Calculated properties

Crystal, Symmetry, Case, Theory, Atomic volume [Å3/atom]
Sn₂Si₃CGe₄, "R3m, no. 160", ε_biax = +3% in the (0001) plane, LAK, 24
HfTiO4, Pc, -1% uniaxial strain along [100], DFT (PBE), 11